Relaxed structures from a DFT study of Si on C's site at the Si core of the basal 30° Shockley partial in SiC (P63mc)

They can include metastable forms and reference structures, such as a clean host or a free molecule. Learned potentials proposed many of the starting structures, and made any amorphous part.

The defect in the perfect supercell (C447Si449), relaxed in r2SCAN:
896
Lattice="18.6574 -20.1532 -1.5388 18.6574 20.1532 1.5388 0 0 12.3107" pbc="T T T"
Si 17.759 -17.619 0
C 17.766 -15.727 0
Si 15.989 -15.108 0
Si 21.328 -15.107 0
C 15.99 -13.221 0
C 21.325 -13.22 0
Si 14.213 -12.592 0
Si 19.546 -12.59 0
Si 24.879 -12.591 0
C 14.214 -10.698 0
C 19.546 -10.696 0
C 24.877 -10.697 0
Si 10.661 -10.078 0
Si 15.991 -10.074 0
Si 21.323 -10.074 0
Si 26.654 -10.076 0
C 10.663 -8.189 0
C 15.992 -8.186 0
C 21.323 -8.186 0
C 26.653 -8.188 0
Si 7.111 -7.563 -0.001
Si 12.439 -7.557 0
Si 17.769 -7.555 0
Si 23.1 -7.556 0
Si 28.429 -7.558 0
C 7.115 -5.668 -0.001
C 12.441 -5.663 0
C 17.77 -5.661 0
C 23.099 -5.662 0
C 28.428 -5.663 0
Si 5.339 -5.048 0
Si 10.665 -5.04 0
Si 15.993 -5.038 0
Si 21.323 -5.038 0
Si 26.652 -5.039 0
Si 31.982 -5.041 0
C 5.343 -3.158 -0.001
C 10.667 -3.152 0
C 15.994 -3.15 0
C 21.323 -3.15 0
C 26.651 -3.151 0
C 31.98 -3.151 0
Si 3.567 -2.529 0.003
Si 8.892 -2.521 -0.001
Si 14.218 -2.52 0
Si 19.546 -2.519 0
Si 24.874 -2.52 0
Si 30.202 -2.52 0
C 3.63 -0.626 -0.035
C 8.897 -0.625 -0.002
C 14.219 -0.625 0
C 19.546 -0.625 0
C 24.873 -0.625 0
C 30.198 -0.625 0
C 35.467 -0.626 -0.043
Si 10.671 -0.001 -0.001
Si 15.995 -0.002 0
Si 21.322 -0.002 0
Si 26.649 -0.001 0
Si 20.438 -17.621 1.544
C 15.102 -15.734 1.54
C 20.435 -15.727 1.54
Si 18.654 -15.106 1.542
C 13.325 -13.224 1.539
C 18.657 -13.219 1.539
C 23.992 -13.217 1.542
Si 16.879 -12.59 1.539
Si 22.213 -12.591 1.54
C 11.549 -10.701 1.539
C 16.88 -10.696 1.539
C 22.212 -10.697 1.539
Si 13.326 -10.075 1.539
Si 18.657 -10.073 1.539
Si 23.989 -10.075 1.539
C 7.998 -8.192 1.539
C 13.327 -8.187 1.539
C 18.658 -8.186 1.539
C 23.988 -8.187 1.539
C 29.318 -8.189 1.539
Si 9.775 -7.559 1.539
Si 15.104 -7.556 1.539
Si 20.434 -7.556 1.539
Si 25.765 -7.557 1.539
C 9.778 -5.665 1.539
C 15.105 -5.662 1.539
C 20.435 -5.661 1.539
C 25.764 -5.663 1.539
C 31.094 -5.664 1.539
Si 8.002 -5.043 1.539
Si 13.329 -5.039 1.539
Si 18.658 -5.038 1.539
Si 23.987 -5.039 1.539
Si 29.317 -5.04 1.539
C 8.005 -3.153 1.539
C 13.331 -3.151 1.539
C 18.658 -3.15 1.539
C 23.987 -3.15 1.539
C 29.315 -3.151 1.539
Si 6.23 -2.523 1.539
Si 11.555 -2.52 1.539
Si 16.882 -2.519 1.539
Si 22.21 -2.52 1.539
Si 27.539 -2.52 1.539
Si 32.869 -2.519 1.539
Si 0.891 -0.621 1.539
C 6.24 -0.625 1.538
C 11.557 -0.625 1.539
C 16.882 -0.625 1.539
C 22.21 -0.625 1.539
C 27.536 -0.625 1.539
C 32.862 -0.624 1.539
Si 8.013 0 1.539
Si 13.332 -0.001 1.539
Si 18.658 -0.002 1.539
Si 23.986 -0.002 1.539
Si 29.312 -0.001 1.539
Si 34.639 0 1.539
Si 2.916 0.094 1.539
C 8.006 1.89 1.539
C 13.331 1.887 1.539
C 18.658 1.886 1.539
C 23.986 1.887 1.539
C 29.315 1.888 1.539
C 34.645 1.89 1.539
C 2.714 1.96 1.539
Si 9.781 2.52 1.539
Si 15.106 2.518 1.539
Si 20.434 2.517 1.539
Si 25.763 2.518 1.539
Si 31.091 2.52 1.539
Si 4.479 2.563 1.539
C 4.462 4.444 1.539
C 9.778 4.415 1.539
C 15.105 4.412 1.539
C 20.435 4.411 1.539
C 25.764 4.412 1.539
C 31.094 4.415 1.539
Si 8.002 5.041 1.539
Si 13.329 5.036 1.539
Si 18.658 5.034 1.539
Si 23.988 5.035 1.539
Si 29.317 5.038 1.539
C 7.998 6.929 1.539
C 13.327 6.924 1.539
C 18.657 6.921 1.539
C 23.988 6.923 1.538
C 29.318 6.926 1.539
Si 11.55 7.556 1.539
Si 16.88 7.552 1.539
Si 22.212 7.552 1.538
Si 27.541 7.556 1.539
C 16.879 9.445 1.539
C 22.212 9.445 1.538
C 11.549 9.451 1.539
C 27.542 9.45 1.539
Si 13.326 10.073 1.539
Si 18.657 10.065 1.538
Si 23.99 10.068 1.537
C 13.325 11.961 1.539
C 18.655 11.951 1.536
C 23.992 11.954 1.535
Si 15.102 12.589 1.539
Si 20.436 12.578 1.536
C 15.101 14.486 1.539
C 20.435 14.468 1.536
Si 18.642 15.061 1.516
C 18.633 16.926 1.501
Si 16.874 17.624 1.529
C 18.632 -18.193 1.577
Si 17.748 -17.588 3.103
C 17.758 -15.707 3.091
Si 15.983 -15.1 3.082
Si 21.324 -15.109 3.078
C 15.987 -13.216 3.078
C 21.324 -13.221 3.078
Si 14.212 -12.59 3.078
Si 19.547 -12.589 3.078
Si 24.879 -12.591 3.08
C 14.213 -10.697 3.078
C 19.546 -10.696 3.078
C 24.877 -10.697 3.079
Si 10.661 -10.077 3.078
Si 15.991 -10.074 3.078
Si 21.323 -10.074 3.078
Si 26.654 -10.076 3.078
C 10.663 -8.189 3.078
C 15.992 -8.186 3.078
C 21.323 -8.186 3.078
C 26.653 -8.188 3.078
Si 7.111 -7.562 3.079
Si 12.439 -7.557 3.078
Si 17.769 -7.555 3.078
Si 23.1 -7.556 3.078
Si 28.429 -7.558 3.078
C 7.115 -5.668 3.079
C 12.441 -5.663 3.078
C 17.77 -5.661 3.078
C 23.099 -5.662 3.078
C 28.428 -5.663 3.078
Si 5.339 -5.048 3.078
Si 10.665 -5.04 3.078
Si 15.993 -5.038 3.078
Si 21.323 -5.038 3.078
Si 26.652 -5.039 3.078
Si 31.982 -5.041 3.078
C 5.343 -3.158 3.078
C 10.668 -3.152 3.078
C 15.994 -3.15 3.078
C 21.323 -3.15 3.078
C 26.651 -3.151 3.078
C 31.98 -3.151 3.078
Si 3.567 -2.529 3.074
Si 8.892 -2.521 3.078
Si 14.218 -2.52 3.078
Si 19.546 -2.519 3.078
Si 24.874 -2.52 3.078
Si 30.203 -2.52 3.078
C 3.63 -0.626 3.112
C 8.897 -0.625 3.079
C 14.219 -0.625 3.078
C 19.546 -0.625 3.078
C 24.873 -0.625 3.078
C 30.198 -0.625 3.078
C 35.467 -0.626 3.12
Si 5.383 0.001 3.099
Si 10.671 -0.001 3.078
Si 15.995 -0.002 3.078
Si 21.322 -0.002 3.078
Si 26.649 -0.001 3.078
Si 31.973 -0.001 3.079
C 5.348 1.895 3.08
C 10.668 1.888 3.078
C 15.994 1.887 3.078
C 21.323 1.886 3.078
C 26.65 1.887 3.077
C 31.979 1.889 3.078
Si 7.122 2.524 3.081
Si 12.443 2.518 3.078
Si 17.77 2.517 3.078
Si 23.099 2.517 3.078
Si 28.427 2.519 3.077
Si 33.755 2.523 3.08
C 7.115 4.419 3.079
C 12.441 4.413 3.078
C 17.77 4.411 3.078
C 23.1 4.412 3.078
C 28.429 4.414 3.078
Si 10.665 5.038 3.078
Si 15.993 5.034 3.078
Si 21.323 5.034 3.078
Si 26.652 5.036 3.078
Si 31.981 5.04 3.078
Si 5.34 5.051 3.081
C 10.662 6.926 3.078
C 15.992 6.922 3.078
C 21.323 6.922 3.078
C 26.653 6.925 3.078
Si 8.886 7.559 3.078
Si 14.215 7.554 3.078
Si 19.546 7.551 3.078
Si 24.877 7.554 3.078
Si 30.206 7.558 3.078
C 14.213 9.447 3.078
C 19.546 9.444 3.078
C 24.877 9.448 3.078
C 8.884 9.453 3.078
Si 10.661 10.075 3.078
Si 15.99 10.068 3.078
Si 21.324 10.066 3.077
Si 26.654 10.073 3.078
C 15.988 11.955 3.078
C 21.326 11.952 3.078
Si 12.437 12.594 3.078
Si 17.765 12.578 3.077
Si 23.11 12.575 3.078
C 17.764 14.468 3.078
C 23.122 14.459 3.078
Si 15.992 15.108 3.078
Si 21.35 15.062 3.078
C 21.368 16.927 3.078
C 15.992 17.004 3.078
Si 19.545 17.368 3.077
Si 37.187 0.095 3.286
C 18.649 -18.256 4.623
Si 20.431 -17.63 4.618
C 15.096 -15.732 4.619
C 20.431 -15.734 4.616
Si 18.655 -15.099 4.622
C 13.324 -13.223 4.617
C 18.659 -13.214 4.619
C 23.989 -13.225 4.617
Si 16.879 -12.588 4.617
Si 22.213 -12.592 4.617
C 11.549 -10.7 4.617
C 16.88 -10.695 4.617
C 22.212 -10.698 4.617
Si 13.326 -10.075 4.617
Si 18.658 -10.072 4.617
Si 23.989 -10.075 4.617
C 7.998 -8.191 4.618
C 13.327 -8.187 4.617
C 18.658 -8.185 4.616
C 23.988 -8.187 4.617
C 29.317 -8.19 4.617
Si 9.775 -7.559 4.617
Si 15.104 -7.556 4.616
Si 20.435 -7.555 4.617
Si 25.764 -7.557 4.617
C 9.777 -5.664 4.617
C 15.105 -5.662 4.617
C 20.435 -5.661 4.617
C 25.764 -5.663 4.616
C 31.092 -5.665 4.616
Si 8.001 -5.042 4.617
Si 13.329 -5.039 4.617
Si 18.658 -5.038 4.616
Si 23.987 -5.039 4.616
Si 29.316 -5.04 4.616
C 8.005 -3.153 4.618
C 13.331 -3.151 4.617
C 18.659 -3.15 4.616
C 23.986 -3.15 4.616
C 29.314 -3.151 4.616
Si 6.23 -2.522 4.618
Si 11.555 -2.52 4.617
Si 16.882 -2.519 4.616
Si 22.21 -2.519 4.616
Si 27.538 -2.52 4.616
Si 32.862 -2.522 4.621
C 6.253 -0.626 4.632
C 11.557 -0.625 4.617
C 16.883 -0.625 4.616
C 22.21 -0.625 4.616
C 27.535 -0.625 4.616
C 32.838 -0.626 4.631
Si 2.669 -0.001 4.618
Si 8.018 -0.001 4.624
Si 13.332 -0.002 4.617
Si 18.659 -0.002 4.616
Si 23.985 -0.002 4.616
Si 29.31 -0.001 4.617
Si 34.601 0.002 4.643
C 2.666 1.889 4.616
C 8.007 1.889 4.619
C 13.331 1.887 4.617
C 18.659 1.886 4.617
C 23.986 1.887 4.616
C 29.313 1.888 4.616
C 34.636 1.896 4.626
Si 4.448 2.522 4.616
Si 9.781 2.52 4.618
Si 15.107 2.518 4.617
Si 20.435 2.517 4.617
Si 25.762 2.518 4.616
Si 31.089 2.521 4.617
C 4.444 4.418 4.615
C 9.777 4.415 4.617
C 15.105 4.412 4.617
C 20.435 4.411 4.617
C 25.764 4.412 4.616
C 31.093 4.416 4.617
Si 8.001 5.04 4.618
Si 13.329 5.036 4.617
Si 18.658 5.034 4.617
Si 23.988 5.035 4.617
Si 29.316 5.038 4.616
C 7.998 6.928 4.618
C 13.327 6.924 4.617
C 18.657 6.921 4.617
C 23.988 6.923 4.617
C 29.317 6.927 4.617
Si 11.55 7.556 4.617
Si 16.88 7.552 4.617
Si 22.212 7.552 4.617
Si 27.541 7.556 4.617
C 16.879 9.445 4.617
C 22.212 9.445 4.617
C 11.549 9.451 4.617
C 27.542 9.451 4.617
Si 13.326 10.073 4.617
Si 18.657 10.065 4.617
Si 23.99 10.068 4.619
C 13.325 11.961 4.617
C 18.655 11.951 4.619
C 23.992 11.954 4.62
Si 15.102 12.589 4.617
Si 20.436 12.578 4.619
C 15.101 14.486 4.617
C 20.435 14.469 4.619
Si 18.642 15.061 4.639
Si 16.874 17.623 4.627
C 0.883 -0.627 4.685
C 18.633 16.926 4.654
Si 17.761 -17.623 6.155
C 17.764 -15.728 6.155
Si 15.986 -15.107 6.155
Si 21.322 -15.112 6.155
C 15.99 -13.22 6.155
C 21.324 -13.223 6.155
Si 14.213 -12.592 6.155
Si 19.548 -12.585 6.155
Si 24.878 -12.594 6.155
C 14.214 -10.698 6.155
C 19.547 -10.693 6.155
C 24.877 -10.7 6.155
Si 10.661 -10.077 6.156
Si 15.992 -10.073 6.155
Si 21.324 -10.073 6.155
Si 26.653 -10.077 6.155
C 10.663 -8.189 6.156
C 15.992 -8.186 6.155
C 21.323 -8.185 6.155
C 26.652 -8.188 6.155
Si 7.109 -7.559 6.156
Si 12.439 -7.557 6.156
Si 17.769 -7.555 6.155
Si 23.1 -7.555 6.155
Si 28.429 -7.558 6.155
C 7.109 -5.664 6.155
C 12.441 -5.663 6.156
C 17.77 -5.661 6.155
C 23.099 -5.661 6.155
C 28.427 -5.664 6.155
Si 5.332 -5.041 6.155
Si 10.665 -5.04 6.156
Si 15.994 -5.038 6.155
Si 21.323 -5.038 6.155
Si 26.651 -5.039 6.155
Si 31.978 -5.043 6.157
C 5.333 -3.151 6.154
C 10.667 -3.152 6.156
C 15.995 -3.15 6.155
C 21.323 -3.15 6.155
C 26.65 -3.151 6.155
C 31.975 -3.154 6.158
Si 3.555 -2.519 6.154
Si 8.892 -2.521 6.157
Si 14.219 -2.52 6.155
Si 19.546 -2.519 6.155
Si 24.874 -2.52 6.155
Si 30.198 -2.52 6.157
C 3.56 -0.624 6.156
C 8.9 -0.626 6.16
C 14.22 -0.625 6.155
C 19.546 -0.625 6.155
C 24.872 -0.625 6.155
C 30.189 -0.625 6.159
C 35.525 -0.624 6.163
Si 5.34 -0.001 6.157
Si 10.673 -0.001 6.158
Si 15.996 -0.002 6.155
Si 21.322 -0.002 6.155
Si 26.647 -0.001 6.155
Si 31.96 0 6.162
Si 37.306 0.002 6.189
C 5.335 1.888 6.155
C 10.668 1.888 6.157
C 15.995 1.887 6.155
C 21.323 1.886 6.155
C 26.649 1.887 6.155
C 31.972 1.89 6.158
Si 7.113 2.519 6.156
Si 12.443 2.519 6.156
Si 17.771 2.517 6.155
Si 23.099 2.517 6.155
Si 28.425 2.519 6.155
Si 33.747 2.527 6.16
C 7.11 4.415 6.155
C 12.441 4.413 6.156
C 17.77 4.411 6.155
C 23.1 4.411 6.155
C 28.428 4.414 6.155
Si 5.332 5.039 6.155
Si 10.665 5.038 6.156
Si 15.993 5.035 6.155
Si 21.323 5.034 6.155
Si 26.652 5.037 6.155
Si 31.978 5.042 6.156
C 10.663 6.926 6.156
C 15.992 6.922 6.156
C 21.323 6.922 6.156
C 26.653 6.925 6.155
Si 8.886 7.558 6.156
Si 14.215 7.554 6.155
Si 19.546 7.551 6.156
Si 24.877 7.554 6.156
Si 30.205 7.559 6.156
C 14.213 9.447 6.155
C 19.547 9.444 6.156
C 24.878 9.448 6.157
C 8.885 9.453 6.156
Si 10.661 10.075 6.156
Si 15.989 10.067 6.156
Si 21.324 10.068 6.156
Si 26.654 10.074 6.156
C 15.986 11.953 6.156
C 21.324 11.955 6.158
Si 12.436 12.593 6.155
Si 17.763 12.574 6.163
Si 23.1 12.59 6.155
C 17.756 14.457 6.172
C 23.101 14.487 6.155
Si 15.986 15.104 6.16
Si 21.322 15.109 6.153
C 15.982 16.994 6.162
C 21.321 17.005 6.152
Si 19.536 17.624 6.16
C 18.649 -18.256 7.688
Si 20.431 -17.63 7.693
C 15.096 -15.732 7.692
C 20.431 -15.734 7.694
Si 18.655 -15.099 7.689
C 13.324 -13.223 7.694
C 18.659 -13.214 7.691
C 23.989 -13.225 7.694
Si 16.879 -12.588 7.694
Si 22.213 -12.592 7.694
C 11.549 -10.7 7.694
C 16.88 -10.695 7.694
C 22.212 -10.698 7.694
Si 13.326 -10.075 7.694
Si 18.658 -10.072 7.694
Si 23.989 -10.075 7.694
C 7.997 -8.19 7.694
C 13.327 -8.187 7.694
C 18.658 -8.185 7.694
C 23.988 -8.187 7.694
C 29.316 -8.19 7.694
Si 9.774 -7.558 7.694
Si 15.104 -7.556 7.694
Si 20.435 -7.555 7.694
Si 25.764 -7.557 7.694
C 9.775 -5.663 7.694
C 15.106 -5.662 7.694
C 20.435 -5.661 7.694
C 25.764 -5.663 7.694
C 31.089 -5.666 7.694
Si 7.998 -5.04 7.694
Si 13.329 -5.039 7.694
Si 18.658 -5.038 7.694
Si 23.987 -5.039 7.694
Si 29.314 -5.041 7.694
C 8 -3.151 7.694
C 13.332 -3.151 7.694
C 18.659 -3.15 7.694
C 23.987 -3.15 7.694
C 29.311 -3.152 7.694
Si 6.222 -2.52 7.694
Si 11.556 -2.52 7.694
Si 16.883 -2.52 7.694
Si 22.21 -2.519 7.694
Si 27.536 -2.52 7.694
Si 32.863 -2.522 7.694
C 0.888 -0.627 7.694
C 6.227 -0.625 7.694
C 11.561 -0.626 7.694
C 16.883 -0.625 7.694
C 22.21 -0.625 7.694
C 27.53 -0.625 7.694
C 32.857 -0.625 7.694
Si 2.667 -0.002 7.694
Si 8.005 -0.002 7.694
Si 13.334 -0.002 7.694
Si 18.659 -0.002 7.694
Si 23.985 -0.002 7.694
Si 29.303 -0.001 7.694
Si 34.633 0.001 7.694
C 2.664 1.889 7.694
C 8.001 1.887 7.694
C 13.332 1.887 7.694
C 18.659 1.886 7.694
C 23.986 1.887 7.694
C 29.31 1.889 7.694
C 34.639 1.894 7.694
Si 4.444 2.519 7.694
Si 9.778 2.519 7.694
Si 15.107 2.518 7.694
Si 20.435 2.517 7.694
Si 25.762 2.518 7.694
Si 31.084 2.523 7.694
C 4.442 4.415 7.694
C 9.775 4.414 7.694
C 15.106 4.412 7.694
C 20.435 4.411 7.694
C 25.764 4.413 7.694
C 31.09 4.417 7.694
Si 7.998 5.038 7.694
Si 13.329 5.036 7.694
Si 18.658 5.034 7.694
Si 23.988 5.035 7.694
Si 29.314 5.039 7.694
C 7.997 6.927 7.694
C 13.327 6.924 7.694
C 18.658 6.921 7.694
C 23.988 6.923 7.694
C 29.317 6.927 7.694
Si 11.551 7.556 7.694
Si 16.881 7.552 7.694
Si 22.212 7.553 7.694
Si 27.541 7.557 7.694
C 16.88 9.446 7.694
C 22.212 9.447 7.695
C 11.549 9.45 7.694
C 27.542 9.451 7.695
Si 13.325 10.072 7.694
Si 18.659 10.066 7.696
Si 23.989 10.073 7.695
C 13.323 11.96 7.695
C 18.658 11.952 7.697
C 23.989 11.962 7.695
Si 15.1 12.588 7.695
Si 20.434 12.589 7.694
C 15.096 14.483 7.697
C 20.432 14.486 7.694
Si 18.651 15.103 7.697
C 18.649 16.993 7.698
Si 16.872 17.629 7.697
Si 17.748 -17.588 9.207
C 17.757 -15.707 9.219
Si 15.983 -15.1 9.229
Si 21.324 -15.109 9.232
C 15.987 -13.216 9.232
C 21.324 -13.221 9.232
Si 14.212 -12.59 9.233
Si 19.547 -12.589 9.233
Si 24.879 -12.591 9.231
C 14.214 -10.697 9.233
C 19.546 -10.696 9.233
C 24.877 -10.698 9.232
Si 10.661 -10.077 9.233
Si 15.991 -10.074 9.233
Si 21.324 -10.074 9.233
Si 26.654 -10.076 9.233
C 10.663 -8.189 9.233
C 15.992 -8.186 9.233
C 21.323 -8.186 9.233
C 26.653 -8.188 9.233
Si 7.109 -7.559 9.233
Si 12.439 -7.557 9.233
Si 17.769 -7.555 9.233
Si 23.1 -7.556 9.233
Si 28.429 -7.558 9.233
C 7.109 -5.664 9.233
C 12.441 -5.663 9.233
C 17.77 -5.661 9.233
C 23.099 -5.662 9.233
C 28.427 -5.664 9.234
Si 5.332 -5.041 9.233
Si 10.665 -5.04 9.233
Si 15.994 -5.038 9.233
Si 21.323 -5.038 9.233
Si 26.651 -5.039 9.233
Si 31.978 -5.043 9.232
C 5.333 -3.151 9.233
C 10.667 -3.152 9.232
C 15.995 -3.15 9.233
C 21.323 -3.15 9.233
C 26.65 -3.151 9.234
C 31.974 -3.154 9.231
Si 3.555 -2.519 9.234
Si 8.892 -2.521 9.232
Si 14.219 -2.52 9.233
Si 19.546 -2.519 9.233
Si 24.874 -2.52 9.233
Si 30.198 -2.52 9.232
C 3.56 -0.624 9.231
C 8.9 -0.626 9.228
C 14.22 -0.625 9.233
C 19.546 -0.625 9.233
C 24.872 -0.625 9.234
C 30.189 -0.625 9.229
C 35.525 -0.624 9.226
Si 5.34 -0.001 9.231
Si 10.673 -0.001 9.23
Si 15.996 -0.002 9.233
Si 21.322 -0.002 9.233
Si 26.647 -0.001 9.234
Si 31.961 0.001 9.226
Si 37.306 0.002 9.2
C 5.335 1.888 9.233
C 10.668 1.888 9.232
C 15.995 1.886 9.233
C 21.323 1.886 9.233
C 26.649 1.887 9.233
C 31.972 1.891 9.23
Si 7.113 2.519 9.233
Si 12.443 2.518 9.232
Si 17.771 2.517 9.233
Si 23.099 2.517 9.233
Si 28.425 2.52 9.234
Si 33.747 2.527 9.229
C 7.11 4.415 9.233
C 12.441 4.413 9.233
C 17.77 4.411 9.233
C 23.1 4.411 9.233
C 28.427 4.414 9.233
Si 5.332 5.039 9.233
Si 10.664 5.037 9.232
Si 15.993 5.035 9.233
Si 21.323 5.034 9.233
Si 26.651 5.037 9.233
Si 31.978 5.042 9.232
C 10.662 6.926 9.233
C 15.992 6.922 9.233
C 21.323 6.921 9.233
C 26.653 6.925 9.233
Si 8.886 7.558 9.232
Si 14.215 7.554 9.233
Si 19.547 7.551 9.233
Si 24.876 7.555 9.233
Si 30.205 7.559 9.233
C 14.214 9.448 9.233
C 19.548 9.443 9.233
C 24.877 9.45 9.233
C 8.884 9.452 9.233
Si 10.661 10.075 9.233
Si 15.991 10.07 9.233
Si 21.323 10.071 9.233
Si 26.654 10.075 9.233
C 15.99 11.957 9.233
C 21.323 11.96 9.233
Si 12.435 12.592 9.233
Si 17.767 12.586 9.233
Si 23.1 12.593 9.233
C 17.764 14.48 9.233
C 23.1 14.489 9.233
Si 15.986 15.107 9.233
Si 21.321 15.112 9.233
C 15.983 16.997 9.233
C 21.321 17.002 9.233
Si 19.54 17.629 9.233
C 18.632 -18.193 10.733
C 0.883 -0.627 10.703
Si 34.601 0.002 10.745
Si 20.438 -17.621 10.766
C 15.102 -15.734 10.771
C 20.434 -15.727 10.771
Si 18.654 -15.106 10.769
C 13.325 -13.224 10.772
C 18.657 -13.219 10.771
C 23.992 -13.218 10.769
Si 16.879 -12.59 10.772
Si 22.213 -12.591 10.771
C 11.549 -10.7 10.772
C 16.88 -10.696 10.772
C 22.212 -10.697 10.772
Si 13.326 -10.075 10.772
Si 18.657 -10.073 10.772
Si 23.989 -10.075 10.771
C 7.998 -8.191 10.771
C 13.327 -8.187 10.772
C 18.658 -8.186 10.772
C 23.988 -8.187 10.772
C 29.317 -8.19 10.772
Si 9.775 -7.559 10.771
Si 15.104 -7.556 10.772
Si 20.434 -7.556 10.772
Si 25.765 -7.557 10.772
C 9.777 -5.665 10.771
C 15.105 -5.662 10.772
C 20.435 -5.662 10.772
C 25.764 -5.663 10.772
C 31.092 -5.665 10.772
Si 8.001 -5.042 10.771
Si 13.329 -5.039 10.772
Si 18.658 -5.038 10.772
Si 23.987 -5.039 10.772
Si 29.316 -5.04 10.772
C 8.005 -3.153 10.771
C 13.331 -3.151 10.772
C 18.659 -3.15 10.772
C 23.986 -3.15 10.772
C 29.314 -3.151 10.772
Si 6.23 -2.522 10.77
Si 11.555 -2.52 10.771
Si 16.882 -2.519 10.772
Si 22.21 -2.52 10.772
Si 27.538 -2.52 10.772
Si 32.862 -2.522 10.768
C 6.252 -0.626 10.756
C 11.557 -0.625 10.771
C 16.883 -0.625 10.772
C 22.21 -0.625 10.772
C 27.535 -0.625 10.772
C 32.838 -0.626 10.757
Si 2.669 -0.001 10.77
Si 8.018 -0.001 10.764
Si 13.332 -0.002 10.772
Si 18.659 -0.002 10.772
Si 23.985 -0.002 10.772
Si 29.31 -0.001 10.772
C 2.666 1.889 10.772
C 8.007 1.889 10.769
C 13.331 1.887 10.772
C 18.659 1.886 10.772
C 23.986 1.887 10.772
C 29.313 1.888 10.772
C 34.636 1.896 10.763
Si 4.448 2.522 10.772
Si 9.781 2.52 10.77
Si 15.107 2.518 10.772
Si 20.435 2.517 10.772
Si 25.762 2.518 10.772
Si 31.089 2.521 10.772
C 4.444 4.418 10.773
C 9.777 4.415 10.771
C 15.105 4.412 10.772
C 20.435 4.411 10.772
C 25.764 4.412 10.772
C 31.093 4.416 10.772
Si 8.001 5.04 10.77
Si 13.329 5.036 10.772
Si 18.658 5.034 10.772
Si 23.987 5.035 10.772
Si 29.316 5.038 10.772
C 7.998 6.928 10.771
C 13.327 6.924 10.772
C 18.657 6.921 10.772
C 23.988 6.923 10.771
C 29.317 6.927 10.772
Si 11.55 7.556 10.772
Si 16.881 7.552 10.772
Si 22.212 7.553 10.771
Si 27.541 7.557 10.772
C 16.88 9.446 10.772
C 22.212 9.447 10.771
C 11.549 9.45 10.772
C 27.542 9.451 10.771
Si 13.325 10.072 10.772
Si 18.659 10.066 10.77
Si 23.989 10.073 10.771
C 13.323 11.96 10.772
C 18.658 11.952 10.768
C 23.989 11.962 10.771
Si 15.1 12.588 10.771
Si 20.434 12.589 10.772
C 15.096 14.483 10.77
C 20.432 14.486 10.772
Si 18.651 15.103 10.769
C 18.649 16.993 10.768
Si 16.872 17.629 10.769
Si 37.188 0.094 12.103
Si 5.383 0.001 12.289
Si 31.973 -0.001 12.309
C 5.348 1.895 12.308
C 10.668 1.888 12.31
C 15.994 1.886 12.311
C 21.323 1.886 12.311
C 26.65 1.887 12.311
C 31.979 1.889 12.31
Si 7.122 2.524 12.308
Si 12.443 2.518 12.31
Si 17.77 2.517 12.311
Si 23.099 2.517 12.311
Si 28.427 2.519 12.311
Si 33.755 2.523 12.308
C 7.115 4.419 12.309
C 12.441 4.413 12.31
C 17.77 4.411 12.311
C 23.099 4.411 12.311
C 28.429 4.414 12.311
Si 10.665 5.038 12.31
Si 15.993 5.035 12.311
Si 21.323 5.034 12.31
Si 26.652 5.036 12.311
Si 31.981 5.04 12.311
Si 5.34 5.051 12.307
C 10.662 6.926 12.311
C 15.992 6.922 12.311
C 21.323 6.922 12.31
C 26.653 6.925 12.311
Si 8.886 7.559 12.31
Si 14.214 7.553 12.311
Si 19.546 7.551 12.31
Si 24.877 7.554 12.31
Si 30.206 7.558 12.311
C 14.213 9.447 12.311
C 19.547 9.444 12.31
C 24.878 9.448 12.309
C 8.884 9.453 12.31
Si 10.661 10.075 12.311
Si 15.989 10.067 12.311
Si 21.324 10.068 12.309
Si 26.654 10.074 12.31
C 15.986 11.953 12.31
C 21.325 11.955 12.308
Si 12.436 12.593 12.311
Si 17.763 12.574 12.303
Si 23.101 12.59 12.311
C 17.756 14.457 12.294
C 23.101 14.487 12.311
Si 15.986 15.104 12.306
Si 21.322 15.109 12.312
C 15.982 16.994 12.304
C 21.321 17.005 12.314
Si 19.536 17.623 12.306
